With r2SCAN with HSE06 band edges, we obtain for a S interstitial (S(i)) in chalcopyrite CuAlS2 (remark: further charges may be stable) a N_unpaired (q = 0) of 0.00, a N_unpaired (q = -1) of 1 and a N_unpaired (q = -2) of 0.00.
With r2SCAN with HSE06 band edges, we obtain for Ca vacancy in CaB4O7 (space group Pmn21) a N_unpaired (q = -1) of 1 and a N_unpaired (q = -2) of 0.00.
With r2SCAN with HSE06 band edges, we obtain for Sn at the Bi position (Sn(Bi)) in Bi6SeO12 (space group R-3, #148) a N_unpaired (q = +1) of 0.00, a N_unpaired (q = 0) of 1 and a N_unpaired (q = -1) of 0.00.
With r2SCAN with HSE06 band edges, we obtain for S at the P position (S(P)) in BaP8 (space group P-1, #2) (site 2i at 0.1 0.38 0.67) a N_unpaired (q = +1) of 0.00, a N_unpaired (q = 0) of 1 and a N_unpaired (q = -1) of 0.00.
With r2SCAN with HSE06 band edges, we obtain for O vacancy in wolframite-type MgMoO4 (space group P2/c) (site 4g at 0.28 0.39 0.06) (remark: further charges may be stable) a N_unpaired (q = +2) of 0.00, a N_unpaired (q = +1) of 1 and a N_unpaired (q = 0) of 0.00.
With r2SCAN with HSE06 band edges, we obtain for Li at the Zn position (Li(Zn)) in thortveitite-type Zn2P2O7 (remark: further charges may be stable) a N_unpaired (q = 0) of 1 and a N_unpaired (q = -1) of 0.00.
With r2SCAN with HSE06 band edges, we obtain for O at the N position (O(N)) in Sr3Co(CN)3 (space group P63/m, #176) a N_unpaired (q = +1) of 0.00, a N_unpaired (q = 0) of 1 and a N_unpaired (q = -1) of 0.00.
With r2SCAN with HSE06 band edges, we obtain for a vacancy on the S sublattice (V(S)) in 4H-ZnS (site 2b at 1/3 2/3 0.44) a N_unpaired (q = +2) of 0.00, a N_unpaired (q = 0) of 0.00, a N_unpaired (q = -1) of 1 and a N_unpaired (q = -2) of 0.00.
Calculations on Co at the Cu position (Co(Cu)) in Cu2Al2Te3S (space group C2, #5) with r2SCAN+rVV10 with HSE06 band edges (remark: further charges may be stable) yield a N_unpaired (q = +1) of 3 and a N_unpaired (q = 0) of 2.
Calculations on a vacancy on the Cu sublattice (V(Cu)) in Y3CuGeSe7 (space group P63, #173) with r2SCAN with HSE06 band edges yield a N_unpaired (q = +1) of 0.00, a N_unpaired (q = 0) of 1 and a N_unpaired (q = -1) of 0.00.
With r2SCAN with HSE06 band edges, we obtain for a vacancy on the In sublattice (V(In)) in Cu2InAlS4 (space group I-42m, #121) (remark: further charges may be stable) a N_unpaired (q = +1) of 0.00, a N_unpaired (q = 0) of 1, a N_unpaired (q = -1) of 0.00, a N_unpaired (q = -2) of 1 and a N_unpaired (q = -3) of 0.00.
Calculations on Rh at the Ti position (Rh(Ti)) in rutile TiO2 with r2SCAN with HSE06 band edges (remark: further charges may be stable) yield a N_unpaired (q = +1) of 2, a N_unpaired (q = 0) of 1, a N_unpaired (q = -1) of 0.00 and a N_unpaired (q = -2) of 1.